Relaxed structures from a DFT study of an O vacancy near the interface of amorphous Al2O3 on monolayer MoS2

They can include metastable forms and reference structures, such as a clean host or a free molecule. Learned potentials proposed many of the starting structures, and made any amorphous part.

A periodic cell (Al60H8Mo16O93S32, charge +2), relaxed in r2SCAN+rVV10:
209
Lattice="12.6898 0 0 0 10.9897 0 0 0 19.6064" pbc="T T T"
S 3.628 1.61 1.538
S 6.797 1.61 1.539
S 9.964 1.608 1.548
S 2.032 4.363 1.548
S 5.213 4.355 1.533
S 8.381 4.357 1.536
S 11.555 4.36 1.532
S 0.453 7.112 1.529
S 3.635 7.1 1.532
S 6.798 7.104 1.543
S 9.958 7.114 1.537
S 5.217 9.85 1.545
S 8.379 9.851 1.544
S 0.422 1.617 1.604
S 2.048 9.847 1.558
S 11.527 9.853 1.561
Mo 2.042 0.701 3.101
Mo 5.212 0.696 3.099
Mo 8.377 0.693 3.102
Mo 11.538 0.69 3.122
Mo 3.626 3.443 3.095
Mo 6.796 3.441 3.098
Mo 9.97 3.449 3.097
Mo 0.446 3.462 3.118
Mo 2.042 6.196 3.092
Mo 5.213 6.181 3.096
Mo 8.382 6.185 3.095
Mo 11.555 6.196 3.081
Mo 0.437 8.933 3.099
Mo 3.639 8.923 3.097
Mo 6.802 8.936 3.104
Mo 9.958 8.938 3.111
S 3.627 1.611 4.647
S 11.549 4.389 4.64
S 0.451 7.1 4.649
S 2.038 9.837 4.627
S 0.447 1.619 4.67
S 6.794 1.612 4.66
S 9.956 1.622 4.66
S 2.045 4.371 4.66
S 5.209 4.351 4.655
S 8.383 4.355 4.659
S 3.631 7.096 4.654
S 6.797 7.1 4.656
S 9.97 7.101 4.651
S 11.549 9.845 4.671
S 5.213 9.853 4.661
S 8.377 9.855 4.67
H 2.161 10.799 6.609
H 8.242 7.023 6.751
H 3.226 2.243 7.334
H 9.266 2.191 7.252
O 11.196 3.405 7.324
O 2.26 2.429 7.536
O 2.253 10.771 7.577
O 4.792 2.154 7.662
O 11.499 6.453 7.667
O 8.421 6.945 7.702
O 0.477 8.725 7.717
O 10.386 9.13 7.796
O 12.346 0.538 7.867
O 6.569 4.683 7.856
O 9.507 1.611 7.987
O 0.937 5.195 8.047
O 2.57 7.432 8.014
O 3.697 4.758 8.073
Al 11.865 4.755 8.099
Al 0.563 6.961 8.178
Al 10.127 7.487 8.193
Al 2.118 9.109 8.221
Al 11.877 9.828 8.204
Al 11.36 1.982 8.275
Al 5.194 3.752 8.288
Al 1.283 1.194 8.445
Al 2.038 3.906 8.55
Al 7.053 6.131 8.589
Al 3.832 6.404 8.639
O 5.5 7.19 8.551
Al 5.161 0.822 8.676
O 4.564 10.111 8.845
O 0.421 2.725 9.105
O 6.772 1.09 9.238
Al 8.469 1.409 9.395
Al 5.532 8.712 9.425
O 11.538 4.688 9.864
O 10.091 7.149 9.902
O 0.163 7.19 9.926
O 2.126 0.727 9.988
O 2.097 9.236 9.996
O 12.081 9.932 10.045
O 11.089 1.701 10.096
O 5.362 3.67 10.125
O 9.204 10.977 10.137
O 2.767 3.611 10.182
O 7.553 6.254 10.283
O 4.555 1.2 10.356
O 3.6 6.205 10.429
O 6.856 9.234 10.403
Al 3.413 10.395 10.426
O 8.06 2.625 10.612
Al 10.884 0.051 10.709
Al 11.97 3.159 10.687
Al 11.497 6.266 10.729
Al 3.003 2.011 10.752
Al 6.199 2.184 10.822
O 4.531 8.609 10.881
Al 0.515 8.667 10.871
Al 4.041 4.6 11.12
Al 8.188 10.058 11.195
Al 8.999 7.162 11.35
Al 3.354 7.508 11.63
Al 6.89 5.633 11.778
O 0.535 2.984 11.921
O 9.287 8.879 11.86
Al 5.733 9.769 11.919
O 7.003 0.096 12.077
Al 8.885 3.134 12.069
O 10.628 3.433 12.062
O 10.26 6.135 12.093
O 1.715 7.898 12.117
O 12.614 5.606 12.214
O 4.043 10.461 12.178
O 5.343 5.07 12.304
O 12.031 8.331 12.285
O 2.837 1.772 12.467
O 10.804 10.884 12.457
O 5.927 2.367 12.599
O 2.902 4.472 12.625
O 7.748 4.335 12.664
O 7.82 6.818 12.719
Al 1.006 1.73 13.06
O 8.833 1.756 13.149
Al 1.049 4.404 13.086
Al 10.974 4.861 13.109
Al 0.448 7.103 13.139
Al 10.68 9.166 13.147
O 3.998 7.174 13.271
O 6.25 8.874 13.293
Al 3.271 0.017 13.647
O 1.471 0.081 13.632
Al 7.09 1.267 13.64
Al 10.403 1.131 13.662
Al 3.329 2.822 13.848
Al 6.129 3.895 13.75
O 12.118 1.565 14.044
Al 3.42 5.647 14.019
Al 8.187 5.779 14.111
O 1.564 5.884 14.159
O 1.581 2.968 14.28
O 12.221 4.335 14.333
O 9.668 4.784 14.333
Al 4.907 8.328 14.274
O 9.476 8.714 14.493
O 4.379 4.039 14.576
O 3.873 1.319 14.705
O 12.094 7.132 14.666
O 11.772 9.73 14.732
O 6.896 2.646 14.829
O 6.637 5.323 14.794
Al 7.518 9.149 14.85
O 3.699 9.599 14.761
O 6.962 10.916 14.829
Al 0.317 10.949 14.987
O 9.881 0.466 15.171
Al 12.604 2.847 15.45
O 6.036 8.306 15.601
Al 0.077 5.644 15.689
O 3.769 6.104 15.725
O 8.516 6.633 15.722
Al 10.187 7.154 15.796
Al 12.602 8.392 15.945
O 1.21 9.633 16.02
Al 10.048 9.836 16.03
Al 9.928 4.371 16.073
O 0.543 1.267 16.217
O 10.842 2.843 16.228
O 11.038 5.691 16.433
Al 2.941 9.613 16.366
Al 4.161 1.458 16.453
Al 4.319 4.528 16.497
O 8.29 9.676 16.475
Al 7.039 2.809 16.608
O 0.673 4.139 16.558
Al 7.105 5.562 16.601
O 1 7.013 16.628
Al 7.109 0.07 16.691
Al 9.903 1.412 16.667
O 10.978 8.416 16.731
O 3.366 2.996 16.787
O 8.348 4.184 16.799
O 5.804 1.369 16.952
O 5.908 4.155 17.035
Al 2.708 6.73 17.02
O 8.221 1.49 17.113
O 3.051 0.219 17.17
Al 5.598 8.147 17.285
O 3.659 8.259 17.278
O 10.627 0.01 17.448
Al 2.01 3.787 17.613
Al 1.402 0.777 17.659
O 6.327 6.685 17.708
O 6.009 9.848 17.771
O 2.971 5.221 17.893
H 11.385 10.821 18.039
H 5.517 10.293 18.471
O 1.557 2.345 18.564
O 0.387 10.723 18.564
H 0.67 10.118 19.252
H 1.03 2.333 19.388

A periodic cell (Al60H8Mo16O93S32, charge +2), relaxed in HSE06+D3(BJ):
209
Lattice="12.6898 0 0 0 10.9897 0 0 0 19.6064" pbc="T T T"
S 0.397 1.821 1.644
S 3.604 1.811 1.576
S 6.775 1.809 1.582
S 9.94 1.808 1.599
S 2.004 4.556 1.591
S 5.189 4.554 1.578
S 8.359 4.556 1.585
S 11.53 4.56 1.587
S 0.424 7.307 1.576
S 3.609 7.294 1.576
S 6.774 7.3 1.59
S 9.935 7.311 1.59
S 2.022 10.046 1.598
S 5.197 10.046 1.58
S 8.357 10.048 1.592
S 11.499 10.051 1.61
Mo 2.019 0.902 3.119
Mo 5.186 0.893 3.114
Mo 8.35 0.891 3.128
Mo 11.515 0.886 3.149
Mo 3.602 3.64 3.117
Mo 6.771 3.639 3.122
Mo 9.944 3.649 3.129
Mo 0.421 3.66 3.146
Mo 2.016 6.394 3.115
Mo 5.186 6.379 3.123
Mo 8.357 6.383 3.125
Mo 11.531 6.394 3.117
Mo 0.412 9.131 3.122
Mo 3.615 9.122 3.115
Mo 6.776 9.134 3.128
Mo 9.934 9.136 3.143
S 3.605 1.807 4.643
S 2.015 10.04 4.62
S 0.428 1.813 4.669
S 6.763 1.809 4.662
S 9.929 1.818 4.666
S 5.184 4.548 4.66
S 2.023 4.571 4.661
S 8.354 4.553 4.666
S 11.525 4.585 4.658
S 0.43 7.302 4.656
S 3.602 7.298 4.658
S 6.769 7.299 4.664
S 9.945 7.299 4.662
S 11.528 10.042 4.677
S 5.185 10.053 4.657
S 8.348 10.053 4.677
H 2.143 10.753 6.608
H 8.366 6.986 6.795
H 9.085 2.045 7.125
H 3.194 2.322 7.358
O 2.21 2.627 7.412
O 11.329 3.478 7.395
O 2.279 10.938 7.549
O 4.634 2.076 7.749
O 11.633 6.58 7.707
O 8.535 6.91 7.742
O 12.331 0.645 7.821
O 10.568 9.185 7.824
O 9.421 1.648 7.934
O 0.765 8.891 7.878
O 6.659 4.564 8.033
O 3.879 4.822 8.026
O 1.042 5.336 8.017
Al 11.975 4.88 8.112
Al 11.22 1.987 8.206
Al 10.234 7.559 8.23
Al 12.059 9.891 8.24
Al 1.276 1.332 8.256
Al 0.755 7.129 8.267
O 2.721 7.553 8.299
Al 5.252 3.621 8.361
Al 2.246 4.13 8.367
O 4.504 9.874 8.413
Al 2.518 9.35 8.464
Al 5.048 0.617 8.62
Al 7.142 6.083 8.623
O 5.633 7.147 8.564
Al 3.985 6.43 8.72
O 6.703 1.038 9.036
Al 8.359 1.348 9.33
O 0.436 2.773 9.281
Al 5.498 8.728 9.345
O 2.097 1.041 9.8
O 11.545 4.802 9.853
O 10.123 7.223 9.938
O 10.968 1.737 10.021
O 0.23 7.286 9.978
O 2.65 3.845 10.071
O 12.13 10.035 10.081
O 9.159 10.953 10.102
O 5.238 3.409 10.163
O 2.164 9.604 10.245
O 7.617 6.205 10.328
O 6.832 9.303 10.28
O 4.724 0.644 10.407
O 3.741 6.154 10.477
Al 1.721 2.524 10.618
O 7.941 2.49 10.611
Al 11.759 3.229 10.629
Al 10.83 0.062 10.661
Al 11.539 6.373 10.748
Al 6.08 1.912 10.846
Al 3.101 0.103 10.933
O 4.611 8.56 10.858
Al 0.609 8.773 10.906
Al 4.04 4.475 11.075
Al 8.125 10.037 11.154
Al 8.983 7.14 11.36
Al 3.428 7.515 11.6
O 0.425 2.89 11.845
Al 6.863 5.602 11.79
Al 5.597 9.84 11.775
O 9.216 8.872 11.873
O 6.942 0.146 11.987
Al 8.805 3.064 12.013
O 10.534 3.472 11.982
O 2.582 1.648 12.128
O 10.299 6.197 12.12
O 1.773 7.862 12.105
O 12.633 5.551 12.199
O 5.325 4.977 12.29
O 12.076 8.328 12.275
O 3.924 10.35 12.38
O 10.782 10.847 12.415
O 5.753 2.272 12.622
O 2.896 4.291 12.559
O 7.701 4.266 12.638
O 7.803 6.762 12.747
Al 0.935 1.621 13.084
O 8.806 1.708 13.112
Al 1.046 4.362 13.12
Al 10.953 4.859 13.07
Al 0.507 7.058 13.089
Al 10.668 9.108 13.099
O 4.027 7.096 13.248
O 6.211 8.935 13.182
Al 10.349 1.055 13.632
Al 7.036 1.213 13.592
Al 3.348 2.684 13.592
Al 6.075 3.813 13.704
O 1.416 10.984 13.684
Al 3.177 10.756 13.85
O 12.057 1.525 14.017
Al 3.47 5.538 13.955
Al 8.148 5.674 14.095
O 1.621 5.799 14.096
O 1.587 2.874 14.166
Al 4.928 8.289 14.179
O 12.211 4.269 14.279
O 9.649 4.71 14.278
O 4.33 3.897 14.507
O 9.488 8.587 14.462
O 3.77 1.227 14.605
O 12.174 7.075 14.614
Al 7.492 9.103 14.743
O 11.719 9.68 14.732
O 6.881 2.578 14.771
O 6.591 5.227 14.763
O 6.952 10.859 14.762
O 3.668 9.423 14.887
Al 0.266 10.863 15.033
O 9.833 0.397 15.13
Al 12.53 2.783 15.425
O 6.054 8.214 15.5
Al 0.057 5.584 15.65
O 3.765 5.973 15.682
O 8.489 6.493 15.712
Al 10.112 7.106 15.761
Al 12.581 8.287 15.928
Al 9.879 4.323 16.02
O 1.161 9.549 16.046
Al 10.04 9.763 15.972
O 0.499 1.217 16.196
O 10.786 2.783 16.186
O 11.011 5.64 16.347
Al 4.102 1.372 16.36
Al 4.286 4.391 16.412
O 8.271 9.599 16.382
Al 6.996 2.711 16.545
O 0.639 4.059 16.494
Al 2.882 9.48 16.467
Al 9.845 1.345 16.621
Al 7.061 5.448 16.561
O 1.002 6.916 16.603
Al 7.075 10.969 16.612
O 3.318 2.89 16.736
O 10.952 8.331 16.695
O 5.749 1.263 16.837
O 8.311 4.078 16.752
O 5.867 4.042 16.986
Al 2.712 6.602 16.974
O 2.998 0.145 17.131
O 8.165 1.397 17.072
Al 5.594 8.041 17.188
O 3.647 8.122 17.298
O 10.604 10.94 17.383
Al 1.366 0.738 17.643
Al 1.976 3.701 17.551
O 6.308 6.591 17.645
O 5.987 9.741 17.684
O 2.941 5.108 17.852
H 11.341 10.777 17.999
H 5.563 10.146 18.445
O 1.517 2.299 18.541
O 0.351 10.691 18.547
H 0.613 10.194 19.319
H 1.008 2.302 19.373

A periodic cell (Al60H8Mo16O93S32), relaxed in HSE06+D3(BJ):
209
Lattice="12.6898 0 0 0 10.9897 0 0 0 19.6064" pbc="T T T"
S 3.609 1.75 1.565
S 6.776 1.748 1.565
S 9.947 1.746 1.575
S 0.409 1.761 1.629
S 2.01 4.488 1.588
S 5.188 4.49 1.566
S 8.361 4.493 1.565
S 11.541 4.493 1.565
S 0.435 7.239 1.551
S 3.613 7.231 1.562
S 6.775 7.237 1.572
S 9.94 7.249 1.565
S 2.034 9.98 1.577
S 5.196 9.984 1.567
S 8.36 9.986 1.57
S 11.506 9.988 1.582
Mo 2.025 0.835 3.103
Mo 5.191 0.829 3.102
Mo 8.357 0.829 3.106
Mo 11.524 0.823 3.123
Mo 0.427 3.595 3.138
Mo 3.605 3.576 3.112
Mo 6.775 3.577 3.107
Mo 9.951 3.587 3.106
Mo 2.021 6.328 3.1
Mo 5.19 6.316 3.109
Mo 8.362 6.321 3.104
Mo 11.537 6.331 3.09
Mo 0.418 9.067 3.093
Mo 3.618 9.058 3.104
Mo 6.78 9.072 3.11
Mo 9.941 9.074 3.118
S 3.61 1.739 4.635
S 6.772 1.746 4.646
S 9.939 1.755 4.64
S 5.19 4.486 4.649
S 8.363 4.492 4.646
S 11.525 4.527 4.636
S 0.432 7.242 4.633
S 3.605 7.232 4.647
S 6.777 7.237 4.645
S 9.953 7.237 4.638
S 2.011 9.97 4.6
S 5.192 9.988 4.644
S 0.432 1.745 4.654
S 2.026 4.51 4.655
S 8.357 9.991 4.655
S 11.536 9.979 4.652
H 2.011 10.659 6.606
H 8.35 7.014 6.789
H 9.033 1.942 7.079
H 3.238 2.333 7.323
O 11.399 3.517 7.338
O 2.272 2.641 7.356
O 2.293 10.92 7.492
O 11.664 6.597 7.691
O 8.534 6.919 7.73
O 10.584 9.172 7.742
O 12.365 0.663 7.822
O 4.734 2.061 7.785
O 9.455 1.632 7.881
O 0.767 8.92 7.894
O 6.653 4.587 7.995
O 1.084 5.367 8.037
O 3.878 4.825 8.068
Al 12.02 4.905 8.111
Al 1.341 1.341 8.236
Al 11.244 2.026 8.153
Al 10.254 7.565 8.213
Al 0.777 7.164 8.304
O 2.74 7.589 8.323
Al 12.031 9.91 8.278
Al 5.265 3.634 8.392
Al 2.227 4.094 8.42
O 4.568 9.906 8.438
Al 2.529 9.388 8.494
Al 7.135 6.092 8.612
O 5.634 7.159 8.588
Al 5.17 0.625 8.689
Al 3.978 6.438 8.763
O 6.84 1.072 9.116
O 0.546 2.795 9.213
Al 8.549 1.38 9.412
Al 5.54 8.746 9.383
O 2.315 1.108 9.696
O 11.59 4.849 9.839
O 10.924 1.917 9.917
O 10.113 7.204 9.907
O 0.24 7.336 10.004
O 2.69 3.83 10.104
O 12.114 10.009 10.071
O 9.381 0.049 10.209
O 5.288 3.426 10.187
O 7.603 6.176 10.318
O 6.904 9.355 10.255
O 2.198 9.654 10.262
O 4.859 0.59 10.485
O 3.739 6.179 10.521
Al 1.732 2.491 10.629
O 8.033 2.558 10.636
Al 11.786 3.29 10.643
Al 6.208 1.941 10.842
Al 11.546 6.412 10.76
Al 11.223 0.321 10.908
O 4.671 8.571 10.904
Al 0.608 8.851 10.935
Al 3.15 0.163 10.959
Al 4.031 4.476 11.111
Al 8.255 10.086 11.114
Al 8.94 7.112 11.32
Al 3.437 7.559 11.637
O 0.494 3.167 11.789
Al 6.847 5.586 11.787
O 9.161 8.79 11.847
Al 5.659 9.927 11.77
O 7.073 0.141 12.019
O 10.553 3.549 11.985
O 2.618 1.66 12.097
Al 8.851 3.106 12.066
O 10.262 6.237 12.113
O 1.773 7.916 12.136
O 12.586 5.656 12.222
O 5.323 4.964 12.302
O 12.059 8.377 12.304
O 3.945 10.365 12.42
O 10.575 10.755 12.54
O 5.902 2.264 12.601
O 2.865 4.35 12.603
Al 0.575 1.382 12.728
O 7.705 4.288 12.672
O 7.751 6.759 12.741
Al 10.547 9.039 13.031
Al 0.992 4.374 13.087
Al 10.944 4.924 13.077
Al 0.477 7.122 13.114
O 8.838 1.792 13.204
O 6.219 8.983 13.195
O 4.007 7.109 13.312
Al 7.096 1.225 13.605
Al 3.147 2.667 13.605
Al 10.305 1.002 13.725
Al 6.079 3.781 13.675
O 1.389 10.975 13.726
Al 3.127 10.798 13.853
Al 3.382 5.557 13.987
O 11.982 1.498 14.093
O 1.441 2.836 14.102
Al 8.105 5.686 14.1
O 1.559 5.838 14.114
Al 4.911 8.367 14.164
O 12.169 4.322 14.281
O 9.634 4.765 14.286
O 4.319 3.841 14.449
O 9.475 8.587 14.474
O 3.704 1.265 14.646
O 12.114 7.129 14.636
O 6.869 2.584 14.806
O 6.548 5.213 14.795
Al 7.484 9.116 14.751
O 6.959 10.878 14.789
O 3.653 9.469 14.907
O 11.711 9.732 14.917
Al 0.263 10.935 15.069
O 9.757 0.397 15.226
Al 12.617 2.799 15.339
O 6.026 8.219 15.494
Al 0.054 5.619 15.637
O 8.459 6.522 15.71
O 3.643 5.826 15.784
Al 10.11 7.109 15.751
Al 9.915 4.315 16.007
Al 12.542 8.353 15.962
Al 10.042 9.77 16.021
O 0.53 1.269 16.23
O 10.802 2.788 16.212
Al 4.433 4.295 16.209
O 1.153 9.606 16.181
Al 4.083 1.405 16.387
O 0.677 4.091 16.445
O 11.005 5.651 16.363
O 8.25 9.588 16.413
Al 2.883 9.497 16.487
Al 7.026 2.719 16.567
Al 7.096 5.47 16.578
O 0.971 6.977 16.589
Al 7.075 10.981 16.626
Al 9.851 1.373 16.678
O 3.365 2.985 16.792
O 8.342 4.095 16.757
O 10.903 8.315 16.758
O 5.737 1.278 16.857
O 5.91 4.051 17.029
O 8.159 1.41 17.137
Al 2.64 6.581 17.077
O 3.021 0.166 17.19
Al 5.578 8.043 17.18
O 3.642 8.107 17.292
O 10.573 10.966 17.481
Al 1.974 3.796 17.578
Al 1.372 0.759 17.658
O 6.326 6.613 17.658
O 5.964 9.748 17.688
H 11.352 10.85 18.05
O 2.613 5.262 18.176
H 5.461 10.184 18.379
O 1.539 2.339 18.532
O 0.357 10.829 18.697
H 0.569 9.965 19.04
H 1.029 2.346 19.357

A periodic cell (Al60H8Mo16O93S32, charge +1, net moment 1 μB), relaxed in HSE06+D3(BJ):
209
Lattice="12.6898 0 0 0 10.9897 0 0 0 19.6064" pbc="T T T"
S 3.66 1.853 1.596
S 6.832 1.853 1.606
S 9.992 1.853 1.627
S 2.057 4.595 1.613
S 5.245 4.595 1.603
S 8.415 4.598 1.615
S 11.581 4.604 1.616
S 0.477 7.345 1.604
S 3.666 7.329 1.599
S 6.831 7.34 1.618
S 9.989 7.352 1.621
S 2.073 10.085 1.619
S 5.256 10.086 1.599
S 8.412 10.089 1.619
S 11.551 10.09 1.641
S 0.451 1.863 1.673
Mo 2.077 0.942 3.136
Mo 5.242 0.933 3.13
Mo 3.655 3.681 3.135
Mo 6.825 3.682 3.145
Mo 2.07 6.431 3.135
Mo 5.242 6.417 3.145
Mo 11.583 6.436 3.144
Mo 0.463 9.167 3.144
Mo 3.674 9.158 3.129
Mo 6.831 9.174 3.15
Mo 8.401 0.932 3.15
Mo 11.561 0.925 3.172
Mo 0.474 3.706 3.167
Mo 9.997 3.692 3.157
Mo 8.411 6.423 3.151
Mo 9.984 9.175 3.168
S 2.076 10.08 4.631
S 3.662 1.847 4.654
S 6.815 1.85 4.679
S 0.483 1.852 4.68
S 9.98 1.859 4.686
S 2.08 4.61 4.677
S 5.237 4.587 4.676
S 8.407 4.594 4.688
S 11.582 4.627 4.678
S 0.489 7.34 4.675
S 3.658 7.338 4.672
S 6.823 7.34 4.684
S 9.998 7.341 4.687
S 5.24 10.094 4.67
S 8.4 10.095 4.696
S 11.582 10.081 4.696
H 2.169 10.762 6.609
H 8.344 6.999 6.788
H 9.052 1.881 7.053
H 3.175 2.314 7.348
O 2.197 2.617 7.425
O 11.305 3.467 7.417
O 2.269 10.933 7.561
O 11.623 6.578 7.715
O 8.519 6.912 7.736
O 12.317 0.638 7.827
O 4.626 2.068 7.763
O 10.551 9.187 7.849
O 9.391 1.595 7.909
O 0.755 8.884 7.889
O 6.65 4.555 8.05
O 3.867 4.812 8.035
O 1.029 5.327 8.027
Al 11.961 4.875 8.103
Al 11.172 1.958 8.171
Al 10.218 7.554 8.22
Al 12.05 9.884 8.234
Al 1.26 1.325 8.262
Al 0.742 7.12 8.262
O 2.708 7.544 8.307
Al 5.241 3.615 8.358
Al 2.232 4.121 8.372
O 4.492 9.861 8.422
Al 2.505 9.341 8.46
Al 5.032 0.604 8.618
Al 7.134 6.079 8.614
O 5.622 7.138 8.57
Al 3.974 6.422 8.717
O 6.688 1.016 9.05
Al 8.346 1.33 9.321
O 0.44 2.772 9.296
Al 5.487 8.717 9.35
O 2.073 1.024 9.815
O 11.536 4.796 9.85
O 10.111 7.213 9.932
O 10.945 1.728 9.997
O 0.222 7.277 9.981
O 2.646 3.835 10.078
O 12.126 10.03 10.084
O 9.146 10.942 10.106
O 5.231 3.402 10.165
O 7.609 6.198 10.323
O 6.823 9.287 10.287
O 2.16 9.588 10.25
O 4.709 0.636 10.409
O 3.733 6.147 10.479
Al 1.715 2.515 10.624
O 7.935 2.476 10.602
Al 11.757 3.215 10.604
Al 10.821 0.056 10.652
Al 11.528 6.363 10.738
Al 6.068 1.903 10.837
Al 3.091 0.089 10.935
O 4.606 8.549 10.868
Al 0.6 8.764 10.904
Al 4.033 4.467 11.075
Al 8.116 10.024 11.156
Al 8.976 7.129 11.354
Al 3.417 7.505 11.602
O 0.414 2.879 11.848
Al 6.856 5.589 11.782
Al 5.59 9.824 11.784
O 9.21 8.86 11.873
O 6.935 0.126 11.997
Al 8.799 3.051 12.002
O 10.529 3.456 11.97
O 2.577 1.643 12.137
O 10.291 6.184 12.115
O 1.763 7.851 12.109
O 12.624 5.541 12.2
O 5.319 4.968 12.289
O 12.068 8.322 12.277
O 3.916 10.341 12.386
O 10.773 10.843 12.409
O 5.753 2.26 12.617
O 2.886 4.286 12.562
O 7.696 4.254 12.629
O 7.796 6.749 12.741
Al 0.925 1.612 13.084
O 8.799 1.699 13.107
Al 1.035 4.351 13.119
Al 10.947 4.842 13.061
Al 0.494 7.05 13.089
Al 10.659 9.103 13.097
O 6.2 8.918 13.191
O 4.015 7.086 13.252
Al 10.341 1.047 13.631
Al 7.029 1.202 13.592
Al 3.334 2.676 13.598
Al 6.066 3.802 13.702
O 1.407 10.975 13.684
Al 3.168 10.749 13.855
O 12.049 1.515 14.019
Al 3.458 5.528 13.96
Al 8.143 5.66 14.088
O 1.608 5.787 14.101
O 1.576 2.865 14.169
Al 4.914 8.277 14.19
O 12.201 4.256 14.278
O 9.642 4.693 14.27
O 4.32 3.888 14.508
O 9.478 8.579 14.459
O 3.76 1.219 14.61
O 12.166 7.067 14.615
Al 7.48 9.096 14.749
O 11.705 9.676 14.73
O 6.874 2.568 14.767
O 6.585 5.218 14.754
O 6.941 10.85 14.766
O 3.658 9.416 14.893
Al 0.26 10.849 15.037
O 9.818 0.391 15.127
Al 12.525 2.77 15.43
O 6.041 8.216 15.512
Al 0.052 5.57 15.649
O 3.755 5.967 15.683
O 8.483 6.482 15.702
Al 10.105 7.096 15.756
Al 12.574 8.272 15.935
Al 9.87 4.311 16.015
O 1.155 9.529 16.029
Al 10.034 9.755 15.968
O 0.494 1.203 16.199
O 10.777 2.771 16.184
O 11.003 5.628 16.339
Al 4.088 1.361 16.369
Al 4.266 4.385 16.428
O 8.265 9.591 16.381
Al 6.984 2.698 16.543
O 0.633 4.047 16.496
Al 2.871 9.473 16.477
Al 9.836 1.334 16.623
Al 7.049 5.434 16.554
O 0.993 6.901 16.605
Al 7.063 10.957 16.621
O 3.303 2.878 16.741
O 8.3 4.066 16.74
O 10.943 8.32 16.691
O 5.739 1.253 16.831
O 5.855 4.03 16.976
Al 2.703 6.593 16.98
O 2.98 0.138 17.129
O 8.156 1.386 17.069
Al 5.584 8.033 17.202
O 3.638 8.111 17.299
O 10.605 10.929 17.371
Al 1.962 3.686 17.57
O 6.294 6.575 17.632
Al 1.349 0.728 17.661
O 5.981 9.729 17.7
O 2.939 5.092 17.841
H 11.335 10.76 17.996
O 1.49 2.286 18.549
H 5.643 10.094 18.525
O 0.35 10.631 18.517
H 1.042 2.281 19.426
H 0.542 10.256 19.376
